Calculated properties

uncovered Cu(111) compared with a NH₂/NH₃ (3:1)-terminated AlN(0001) surface, one group per top Al atom, initial uptake of HfCl4 after the inhibitor pyridine (100 Pa; a full layer wherever it stays), precursor gas at 10 Pa | transition-state theory on optB88-vdW//r2SCAN+rVV10 (no better than guessing on published processes) (remark: r2SCAN+rVV10 missed its lab check on sticking probabilities; first steps on ideal surfaces, not a film's selectivity; the limits are for a further step that takes 1 s or no time; this approach missed its lab check on selectivity; uptake on Cu(111) is rough) | lower bound on log10(r_uptake on Cu(111) / r_uptake on AlN) at 150 °C: -8.0 | lower bound on log10(r_uptake on Cu(111) / r_uptake on AlN) at 250 °C: -9.3 | lower bound on log10(r_uptake on Cu(111) / r_uptake on AlN) at 350 °C: -9.6 | upper estimate of log10 of the uptake rate on Cu(111) relative to AlN at 150 °C: 0.0 | upper estimate of log10 of the uptake rate on Cu(111) relative to AlN at 250 °C: 0.3 | upper estimate of log10 of the uptake rate on Cu(111) relative to AlN at 350 °C: 0.9